DFT results

1. rhombohedral UAc2TlS6 (R3): r2SCAN+rVV10 electron band mass 9.20 m_0
2. Mg$_{4}$Zr (I4/mmm): r²SCAN L* 89, a* coordinate in CIELAB color space -5, b* value -1, C*$_{ab}$ 5
3. Nb$_{6}$O (C2/m): r²SCAN C$_{11}$ 276 GPa, C$_{12}$ 136 GPa, C$_{13}$ 190 GPa, C$_{22}$ 308 GPa, C$_{23}$ 136 GPa, C$_{33}$ 281 GPa
4. La$_{8}$CoRhPt$_{2}$ (P2/m): r²SCAN lanthanum 5d occupation number per atom 2.1, centroid of the occupied La 5d PDOS (E$_{F}$ = 0) -1.75 eV, lanthanum 4f occupation number per atom 0.2, centroid of the occupied La 4f PDOS (E$_{F}$ = 0) -2.04 eV, cobalt 3d occupation number per atom 7.9, centroid of the occupied Co 3d PDOS (E$_{F}$ = 0) -1.78 eV
5. Zn$_{3}$Al$_{2}$Se$_{6}$ (R3): r2SCAN shifted to the HSE06 gap long-wavelength index of refraction 2.39, ε$_{∞}$ 5.73, refractive index at a wavelength of 589 nm 2.52, optical anisotropy Δn in the long-wavelength limit 0.026, birefringence at 589 nm 0.031, Abbe number (ν$_{d}$) 14
6. Cs$_{2}$NaPmCl$_{6}$ (Fm-3m): HSE (remark: 4f levels left out) calculated minimum direct energy gap 6.35 eV
7. Sc4FeAg (C2/c): r²SCAN mean Bader effective charge Q$_{B}$ of Sc 1.18 e, mean Bader effective charge Q$_{B}$ of Fe -2.42 e, mean Bader effective charge Q$_{B}$ of Ag -2.30 e
8. V$_{2}$NiPd$_{9}$ (P4/mmm): r²SCAN net magnetic moment μ 0.00 μB per atom
9. Li$_{4}$GdSbO$_{6}$ (C2): r²SCAN volume 11.0 Å³ per atom
10. Nb$_{4}$CoGa (P4/mcc): r²SCAN volume 16.3 Å³ per atom
11. KLi2SbCl6 (R-3): r2SCAN+rVV10 electric field gradient V$_{zz}$ at K -1.51 ×10²¹ V/m², asymmetry parameter of the electric field gradient at K 0.00, magnitude of the K quadrupole coupling constant 2.21 MHz, highest pure quadrupole resonance frequency of potassium 1.10 MHz, electric field gradient V$_{zz}$ at Li 0.00 ×10²¹ V/m², electric field gradient V$_{zz}$ at Sb 0.97 ×10²¹ V/m²
12. KSnI$_{2}$Br (P2$_{1}$/m): r2SCAN+rVV10 d$_{NN}$(Sn–Br) 2.70 Å, d$_{NN}$(Sn–I) 3.03 Å, d$_{NN}$(K–Br) 3.25 Å
13. Co5PtAl6 (Cmmm): r²SCAN net spin magnetisation including spin-orbit coupling 0.15 μB per formula unit
14. NiPd$_{2}$Pt$_{3}$ (C2/c): r²SCAN net magnetic moment μ 0.46 μB per atom
15. Y2Ru5InSi2 (P4/mbm): r²SCAN worst-axis resistivity scaling figure of merit ρ$_{0}$ × λ 34.8 ×10⁻¹⁶ Ω m²
16. MgPd$_{15}$Bi$_{4}$ (P4/mmm): r²SCAN absorption cross section per unit volume of a small sphere in water from 400 to 700 nm 12 μm²/μm³, absorption cross section per unit volume of a small sphere in water from 700 to 1350 nm 3.5 μm²/μm³
17. UCrC$_{2}$ (Pnma): r²SCAN mean Bader effective charge Q$_{B}$ of U 1.93 e, mean Bader effective charge Q$_{B}$ of Cr 1.22 e, mean Bader effective charge Q$_{B}$ of C -1.57 e
18. V$_{5}$GeSi$_{2}$ (I4/mcm): r²SCAN average volume of vanadium atoms by Bader partitioning 11.1 Å^3, average volume of germanium atoms by Bader partitioning 18.6 Å^3, average volume of silicon atoms by Bader partitioning 15.9 Å^3
19. C$_{10}$H$_{15}$N$_{3}$O$_{8}$ (P1): r2SCAN+rVV10 d$_{NN}$(H–O) 0.98 Å, d$_{NN}$(H–N) 1.03 Å, d$_{NN}$(C–H) 1.08 Å, d$_{NN}$(C–O) 1.22 Å, NN C–C separation 1.37 Å
20. Ni$_{4}$AgAl$_{5}$ (P4/mmm): r²SCAN (remark: metallic, and in good metals electrons carry most of the heat) electron thermal conductivity k$_{e}$ at 300 K (WF law) 100 W/(m·K), K/μ 2.16, P-wave velocity V$_{P}$ 6.30 km s⁻¹, shear wave velocity 3.37 km s⁻¹, mean sound velocity v$_{m}$ 3.77 km s⁻¹, Θ$_{D}$ 482 K, minimum lattice thermal conductivity κ$_{min}$ 1.3 W/(m·K)
21. BiAuSnTe$_{3}$ (P2$_{1}$/m): r2SCAN+rVV10 shifted to the HSE06 gap calculated absorption edge offset above E$_{g}$ 0.33 eV, lowest photon energy with direct absorption coefficient α$_{dir}$ ≥ 10 μm⁻¹ 1.45 eV, direct absorption coefficient at 589 nm 81 per μm, theoretical maximum power conversion efficiency of a 0.5 μm thick solar cell from direct absorption 21.4 %
22. stannite Cu$_{2}$HgSiTe$_{4}$: r2SCAN+rVV10 electric field gradient V$_{zz}$ at Te 37.3 ×10²¹ V/m², asymmetry parameter of the electric field gradient at Te 0.63
23. TiCuGa$_{2}$ (P4/mmm): r²SCAN real part of the relative permittivity at 633 nm 7.6, imaginary permittivity ε″ at 633 nm 17
24. Cs2BaPbBr6 (P21/c): r2SCAN+rVV10 d$_{NN}$(Pb–Br) 3.00 Å, d$_{NN}$(Ba–Br) 3.16 Å, d$_{NN}$(Cs–Br) 3.59 Å